With HSE06@PBE, we obtain for silicon diselenide [No. 5] a theoretical band gap of 2.32 eV. Experimentally, SiSe2 (phase not stated) has a band gap of 2.4 eV.